First-principles data

ZrTaN (P4/nmm) by the Boltzmann equation for a metal (on r²SCAN's electron-phonon coupling, with PBEsol's spin-orbit correction) => electron λ_mfp (300 K, r2SCAN, any SOC correction applied) 6.5 nm, intrinsic (phonon-limited) resistivity ρe-ph at room temperature (r²SCAN plus SOC correction, if any) 22.22 μΩ·cm, electrical resistivity of a square nanowire 8 nm wide at room temperature (r2SCAN, with any SOC correction) 33.4 μΩ·cm, electron mean free time in the Drude model at room temperature 8.5 fs, r2SCAN electrical resistivity anisotropy ratio (max/min, including any SOC correction) 1.52, minimum over directions of the phonon-limited resistivity ρ at room temperature (r2SCAN, with SOC correction if any) 19.67 μΩ·cm
BaPt3Zn2 (#65) by the Boltzmann equation for a metal (on r²SCAN's electron-phonon coupling, with PBEsol's spin-orbit correction) => electron λ_mfp (300 K, r2SCAN, any SOC correction applied) 10.0 nm, intrinsic (phonon-limited) resistivity ρe-ph at room temperature (r²SCAN plus SOC correction, if any) 31.53 μΩ·cm, electrical resistivity of a square nanowire 8 nm wide at room temperature (r2SCAN, with any SOC correction) 54.9 μΩ·cm, τ_Drude (300 K, r2SCAN, SOC-corrected where applicable) 15.2 fs, maximum-to-minimum directional resistivity ratio 2.26, ρph(300 K) along the most conductive axis 24.49 μΩ·cm
Hf2NZr (#65) by the Boltzmann equation for a metal (on r²SCAN's electron-phonon coupling, with PBEsol's spin-orbit correction) => electron λ_mfp (300 K, r2SCAN, any SOC correction applied) 7.8 nm, intrinsic (phonon-limited) resistivity ρe-ph at room temperature (r²SCAN plus SOC correction, if any) 25.89 μΩ·cm, electrical resistivity of a square nanowire 8 nm wide at room temperature (r2SCAN, with any SOC correction) 38.1 μΩ·cm, τ_Drude (300 K, r2SCAN, SOC-corrected where applicable) 14.1 fs, maximum-to-minimum directional resistivity ratio 1.66, ρph(300 K) along the most conductive axis 21.91 μΩ·cm
AuPd3Sb6Te2 (#148) by the Boltzmann equation for a metal (on r²SCAN's electron-phonon coupling, with PBEsol's spin-orbit correction) => electron λ_mfp (300 K, r2SCAN, any SOC correction applied) 6.0 nm, intrinsic (phonon-limited) resistivity ρe-ph at room temperature (r²SCAN plus SOC correction, if any) 44.58 μΩ·cm, electrical resistivity of a square nanowire 8 nm wide at room temperature (r2SCAN, with any SOC correction) 69.7 μΩ·cm, τ_Drude (300 K, r2SCAN, SOC-corrected where applicable) 8.4 fs, r2SCAN electrical resistivity anisotropy ratio (max/min, including any SOC correction) 1.03, minimum over directions of the phonon-limited resistivity ρ at room temperature (r2SCAN, with SOC correction if any) 43.61 μΩ·cm
Hf7Os8Sc (#123) by the Boltzmann equation for a metal (on r²SCAN's electron-phonon coupling, with PBEsol's spin-orbit correction) => electron λ_mfp (300 K, r2SCAN, any SOC correction applied) 79.9 nm, intrinsic (phonon-limited) resistivity ρe-ph at room temperature (r²SCAN plus SOC correction, if any) 3.50 μΩ·cm, electrical resistivity of a square nanowire 8 nm wide at room temperature (r2SCAN, with any SOC correction) 27.8 μΩ·cm, electron mean free time in the Drude model at room temperature 85.2 fs, r2SCAN electrical resistivity anisotropy ratio (max/min, including any SOC correction) 1.13, minimum over directions of the phonon-limited resistivity ρ at room temperature (r2SCAN, with SOC correction if any) 3.24 μΩ·cm
Mg12N3Sc2 (#166) by phonons alone in r²SCAN, at 300 K => electron λ_mfp (300 K, r2SCAN, any SOC correction applied) 18.0 nm, intrinsic (phonon-limited) resistivity ρe-ph at room temperature (r²SCAN plus SOC correction, if any) 10.54 μΩ·cm
B5BeZr3 (#38) by phonons alone in r²SCAN, at 300 K => electron λ_mfp (300 K, r2SCAN, any SOC correction applied) 17.8 nm, intrinsic (phonon-limited) resistivity ρe-ph at room temperature (r²SCAN plus SOC correction, if any) 9.46 μΩ·cm
C3ScZr2 (#12) by phonons alone in r²SCAN, at 300 K => electron λ_mfp (300 K, r2SCAN, any SOC correction applied) 4.4 nm, ρph(300 K) 81.94 μΩ·cm